{"compound": "hexagonal SiPb", "space_group": "P6₃mc, no. 186", "method": "PBE", "density of electronic states g(E) within roughly 0.4 eV on either side of the Fermi level [states/eV per atom]": 0.133}
{"compound": "thiospinel LiTi₂S₄", "system": "neutral S_Li center, 28-atom cell", "method": "PBEsol", "remark": "doubtful", "density of electronic states g(E) within roughly 0.4 eV on either side of the Fermi level [states/eV per atom]": 0.469}
{"compound": "rhombohedral Co₃NiSi₄", "space_group": "R3, no. 146", "method": "optB88-vdW", "density of electronic states g(E) within roughly 0.4 eV on either side of the Fermi level [states/eV per atom]": 0.336}
{"compound": "tetragonal AgTa₂Sb₃", "space_group": "P-4m2, no. 115", "method": "r²SCAN", "density of electronic states g(E) within roughly 0.4 eV on either side of the Fermi level [states/eV per atom]": 0.458}
{"compound": "trigonal Ta₃Nb₂VC₃", "space_group": "P3m1, no. 156", "system": "Hf_Nb center (site 1 of 2), 1 in 8", "method": "PBE", "density of electronic states g(E) within roughly 0.4 eV on either side of the Fermi level [states/eV per atom]": 0.443}
{"compound": "rhombohedral GeSb₂Se₂Te₂", "space_group": "R-3m, no. 166", "system": "As_Se center, 1 in 8", "method": "PBEsol", "density of electronic states g(E) within roughly 0.4 eV on either side of the Fermi level [states/eV per atom]": 0.329}
{"compound": "trigonal CoNi₂Cu₃", "space_group": "P3m1, no. 156", "method": "PBEsol", "density of electronic states g(E) within roughly 0.4 eV on either side of the Fermi level [states/eV per atom]": 0.889, "spin polarisation in the vicinity of the Fermi level [%]": -43.42, "largest local spin magnetic moment μ_spin [μ_B]": 1.583}
{"compound": "hexagonal WSiC₂", "space_group": "P6₃mc, no. 186", "system": "Bi_Si center, 25% Bi", "method": "PBE", "density of electronic states g(E) within roughly 0.4 eV on either side of the Fermi level [states/eV per atom]": 0.332}
{"compound": "orthorhombic Li₇Sn₂", "space_group": "Cmmm, no. 65", "method": "PBE", "density of electronic states g(E) within roughly 0.4 eV on either side of the Fermi level [states/eV per atom]": 0.177}
{"compound": "orthorhombic Ag₂Ti₂SiGe", "space_group": "Pmn2₁, no. 31", "system": "neutral Ti_Ag center (next to 2 Ag, 3 Ge, 1 Si and 6 Ti), 24-atom cell", "method": "r²SCAN", "density of electronic states g(E) within roughly 0.4 eV on either side of the Fermi level [states/eV per atom]": 0.666}
{"compound": "MgCo3O4", "space_group": "P2/m", "system": "Al substituting for Co (site 1 of 2), 1 in 12", "method": "PBEsol", "density of electronic states g(E) within roughly 0.4 eV on either side of the Fermi level [states/eV per atom]": 0.674, "spin polarisation in the vicinity of the Fermi level [%]": -6.33, "total magnetic moment per cell [μ_B]": 2.51, "largest local spin magnetic moment μ_spin [μ_B]": 2.317}
{"compound": "monoclinic Ta₂WMo", "space_group": "C2/m, no. 12", "system": "Bi_W center, 12.5% Bi", "method": "PBEsol", "density of electronic states g(E) within roughly 0.4 eV on either side of the Fermi level [states/eV per atom]": 0.716}
{"compound": "HfC", "space_group": "I4/mmm", "system": "F substituting for C, under +1% of biaxial strain in the (001) plane, 1 in 16", "method": "PBEsol", "density of electronic states g(E) within roughly 0.4 eV on either side of the Fermi level [states/eV per atom]": 0.196}
{"compound": "B2 NiAl", "space_group": "Pm-3m", "system": "Ga substituting for Al, 1 in 16", "method": "r²SCAN", "density of electronic states g(E) within roughly 0.4 eV on either side of the Fermi level [states/eV per atom]": 0.432}
{"compound": "orthorhombic TiCoPtAl", "space_group": "Pmmm, no. 47", "method": "r²SCAN", "density of electronic states g(E) within roughly 0.4 eV on either side of the Fermi level [states/eV per atom]": 0.873}
{"compound": "orthorhombic IrCoCu₂Al₄", "space_group": "Cmm2, no. 35", "system": "neutral V_Al center (site 3 of 3), 32-atom cell", "method": "optB88-vdW", "density of electronic states g(E) within roughly 0.4 eV on either side of the Fermi level [states/eV per atom]": 0.261}
{"compound": "rhombohedral Hf₄C₃N", "space_group": "R-3m, no. 166", "system": "Zr_Hf center (next to 6 C), 25% Zr", "method": "PBE", "density of electronic states g(E) within roughly 0.4 eV on either side of the Fermi level [states/eV per atom]": 0.154}
{"compound": "Sc5Ta5Ge6", "space_group": "Pm", "system": "neutral Ge vacancy (site 1 of 6), 32-atom cell", "method": "PBE", "density of electronic states g(E) within roughly 0.4 eV on either side of the Fermi level [states/eV per atom]": 0.684}
{"compound": "cubic Ni₄Al₃Sn", "space_group": "Im-3m, no. 229", "method": "r²SCAN", "density of electronic states g(E) within roughly 0.4 eV on either side of the Fermi level [states/eV per atom]": 0.369}
{"compound": "trigonal In₃AsSb₂", "space_group": "P-3m1, no. 164", "system": "neutral Inᵢ center, 24-atom cell", "method": "r2SCAN+rVV10", "density of electronic states g(E) within roughly 0.4 eV on either side of the Fermi level [states/eV per atom]": 0.322}
{"compound": "rhombohedral TaNbC₂", "space_group": "R-3m, no. 166", "system": "neutral V_Ta center, 28-atom cell", "method": "PW91", "density of electronic states g(E) within roughly 0.4 eV on either side of the Fermi level [states/eV per atom]": 0.290}
{"compound": "tetragonal Fe₂CoNi", "space_group": "P4/mmm, no. 123", "method": "MS2", "density of electronic states g(E) within roughly 0.4 eV on either side of the Fermi level [states/eV per atom]": 0.888, "spin polarisation in the vicinity of the Fermi level [%]": -66.12, "largest local spin magnetic moment μ_spin [μ_B]": 2.886}
{"compound": "trigonal Ge₇C", "space_group": "P-3m1, no. 164", "system": "B_C center, 16.7% B", "method": "LAK", "density of electronic states g(E) within roughly 0.4 eV on either side of the Fermi level [states/eV per atom]": 0.082}
{"compound": "hexagonal Ti₄CdAlC₂", "space_group": "P-6m2, no. 187", "system": "neutral C_Al center, 32-atom cell", "method": "PBE", "density of electronic states g(E) within roughly 0.4 eV on either side of the Fermi level [states/eV per atom]": 0.589}
{"compound": "tetragonal TiVO₄", "space_group": "P-42₁m, no. 113", "system": "neutral vanadium on the Ti site, 24-atom cell", "method": "PBEsol", "density of electronic states g(E) within roughly 0.4 eV on either side of the Fermi level [states/eV per atom]": 0.400, "spin polarisation in the vicinity of the Fermi level [%]": 78.71, "total magnetic moment per cell [μ_B]": 5, "largest local spin magnetic moment μ_spin [μ_B]": 0.840}
{"compound": "orthorhombic Nb₂WMoSe₈", "space_group": "Pmm2, no. 25", "system": "neutral V_Nb center (site 1 of 2), 24-atom cell", "method": "LDA", "density of electronic states g(E) within roughly 0.4 eV on either side of the Fermi level [states/eV per atom]": 0.447}
{"compound": "C54 TiSi2", "space_group": "Fddd", "system": "neutral Si vacancy, 36-atom cell", "method": "r²SCAN", "density of electronic states g(E) within roughly 0.4 eV on either side of the Fermi level [states/eV per atom]": 0.414}
{"compound": "trigonal Hf₂ZrCN₂", "space_group": "P-3m1, no. 164", "system": "neutral V_Zr center, 24-atom cell", "method": "PBEsol", "density of electronic states g(E) within roughly 0.4 eV on either side of the Fermi level [states/eV per atom]": 0.179}
{"compound": "trigonal Pt₄SSe₃Te₄", "space_group": "P3m1, no. 156", "system": "neutral Cuᵢ center, 36-atom cell", "method": "PBE+D3(BJ)", "density of electronic states g(E) within roughly 0.4 eV on either side of the Fermi level [states/eV per atom]": 0.376}
{"compound": "tetragonal ThPd₄Al₈", "space_group": "I4/mmm, no. 139", "method": "PBEsol", "density of electronic states g(E) within roughly 0.4 eV on either side of the Fermi level [states/eV per atom]": 0.343}
{"compound": "B2 CoAl", "system": "Ni_Co center, 12.5% Ni", "method": "PW91", "remark": "doubtful", "density of electronic states g(E) within roughly 0.4 eV on either side of the Fermi level [states/eV per atom]": 0.492}
{"compound": "monoclinic HfTiIr₂Si₄", "space_group": "Pm, no. 6", "system": "Zn_Si center (site 4 of 4), under +2% of biaxial strain in the (001) plane (on the ordered crystal's own axes), 25% Zn", "method": "AM05", "density of electronic states g(E) within roughly 0.4 eV on either side of the Fermi level [states/eV per atom]": 0.415}